DFT results

* carbon substituting for silicon with added hydrogen close to the interface of SiO2 with the (0001) and (000-1) faces of 4H-SiC, interface 2 (SiO2 on the carbon face, (000-1), of 4H-SiC), 3.8 Å into the 4H-SiC: r²SCAN (remark: one site in one model; not checked against measurements) E_b (positive = bound) vs. H_i at 7.0 Å depth in 4H-SiC, E_F = E_CBM of 4H-SiC 1.15 eV